Simulation summary

[HSE] B1 MgO, Li–Na defect pair (Li(Mg)–Na(Mg)), charge -1, spin 1/2, about Cs symmetry, nucleus: Mg with 6 O at 2.03 to 2.14 Å, 2.03 Å from the atom with the most spin (remark: HSE06, which gave the structure, may spread the hole too far; the isotropic part lacks core polarization): isotropic hyperfine constant a(²⁵Mg) = 4.07 MHz, ²⁵Mg axial hyperfine parameter b (A∥ = a + 2b) = -0.47 MHz
[r2SCAN on HSE06 geometries] beta-Ga2O3, Mg–Si defect pair (Mg(Ga)–Si(Ga)), charge +1, spin 1/2, on the Ga site with 4 O at a mean 1.84 Å and the Ga site with 6 O at a mean 2.00 Å, about C1 symmetry, nucleus: Mg with 6 O at 2.00 to 2.14 Å, part of the defect, 2.14 Å from the atom with the most spin (remark: the isotropic part lacks core polarization): isotropic hyperfine constant a(²⁵Mg) = 1.68 MHz, ²⁵Mg axial hyperfine parameter b (A∥ = a + 2b) = -0.19 MHz
[PBEsol on HSE06 geometries] C (Fd-3m, No. 227), Mg–Sn defect pair (Mg(C)–Sn(C)), charge -1, spin 1/2, about C1 symmetry, nucleus: Mg with 9 C at 1.82 to 2.07 Å and 1 Sn at 2.30 Å, part of the defect, 1.82 Å from the atom with the most spin (remark: the isotropic part lacks core polarization): isotropic hyperfine constant a(²⁵Mg) = 1.93 MHz, ²⁵Mg axial hyperfine parameter b (A∥ = a + 2b) = -0.24 MHz
[PBEsol on HSE06 geometries] alpha-Al2O3 (R-3c, No. 167), Mg–Si defect pair (Mg(Al)–Si(Al)), charge +1, spin 1/2, about C1 symmetry, nucleus: Mg with 6 O at 1.93 to 2.33 Å, part of the defect, 2.33 Å from the atom with the most spin (remark: the isotropic part lacks core polarization): isotropic hyperfine constant a(²⁵Mg) = 1.26 MHz, ²⁵Mg axial hyperfine parameter b (A∥ = a + 2b) = -0.28 MHz
[HSE] alpha-quartz SiO2, Mg–Sn defect pair (Mg(Si)–Sn(Si)), charge -1, spin 1/2, about C1 symmetry, nucleus: Mg with 4 O at 1.82 to 2.01 Å, part of the defect, 2.01 Å from the atom with the most spin (remark: HSE06, which gave the structure, may spread the hole too far; the isotropic part lacks core polarization): isotropic hyperfine constant a(²⁵Mg) = 3.72 MHz, ²⁵Mg axial hyperfine parameter b (A∥ = a + 2b) = -0.17 MHz
[PBEsol on HSE06 geometries] 4H-SiC, Mg–O defect pair (Mg(Si)–O(i)), 4H polytype, charge -1, spin 1/2, on the quasi-cubic site of Si, about Cs symmetry, nucleus: Mg with 1 O at 1.94 Å and 4 C at 2.05 to 2.34 Å, part of the defect, 2.34 Å from the atom with the most spin (remark: the isotropic part lacks core polarization): isotropic hyperfine constant a(²⁵Mg) = 0.74 MHz, ²⁵Mg axial hyperfine parameter b (A∥ = a + 2b) = -0.29 MHz
[r2SCAN on HSE06 geometries] wurtzite ZnO, Mg–Sn defect pair (Mg(Zn)–Sn(Zn)), charge +1, spin 1/2, about Cs symmetry, nucleus: Mg with 4 O at 1.94 to 2.02 Å, part of the defect, 3.3 Å from the atom with the most spin (remark: probably depends on the cell's size; the isotropic part lacks core polarization): isotropic hyperfine constant a(²⁵Mg) = -2.45 MHz, ²⁵Mg axial hyperfine parameter b (A∥ = a + 2b) = -0.07 MHz
[r2SCAN on HSE06 geometries] β-Si3N4 (P6_3/m, No. 176), B–Mg defect pair (B(Si)–Mg(Si)), charge -2, spin 1/2, about Cs symmetry, nucleus: Mg with 4 N at 1.93 to 2.00 Å, part of the defect, 2.0 Å from the atom with the most spin (remark: the isotropic part lacks core polarization): isotropic hyperfine constant a(²⁵Mg) = 3.53 MHz, ²⁵Mg axial hyperfine parameter b (A∥ = a + 2b) = -0.11 MHz
[r2SCAN on HSE06 geometries] hexagonal BN, Mg–vacancy defect pair (Mg(B)–Vac(N)), at the measured lattice, charge -1, spin 1/2, about Cs symmetry, nucleus: Mg with 3 N at 1.91 to 2.34 Å, part of the defect, 2.36 Å from the atom with the most spin (remark: the isotropic part lacks core polarization): isotropic hyperfine constant a(²⁵Mg) = -26.8 MHz, ²⁵Mg axial hyperfine parameter b (A∥ = a + 2b) = -1.79 MHz
[PBEsol on HSE06 geometries] zinc-blende InP, Mg–vacancy defect pair (Mg(In)–Vac(P)), charge +1, spin 1/2, about C3v symmetry, nucleus: Mg with 3 P at 2.46 Å, part of the defect, 4.65 Å from the atom with the most spin (remark: this charge is never the stable one; the isotropic part lacks core polarization): isotropic hyperfine constant a(²⁵Mg) = -0.52 MHz, ²⁵Mg axial hyperfine parameter b (A∥ = a + 2b) = -0.30 MHz
[DD-PBE0 on HSE06 geometries] α-GaN, Ca–Mg defect pair (Ca(Ga)–Mg(Ga)), charge -1, spin 1/2, about Cs symmetry, nucleus: Mg with 4 N at 2.01 to 2.09 Å, part of the defect, 2.09 Å from the atom with the most spin (remark: the isotropic part lacks core polarization): isotropic hyperfine constant a(²⁵Mg) = 3.50 MHz, ²⁵Mg axial hyperfine parameter b (A∥ = a + 2b) = -0.35 MHz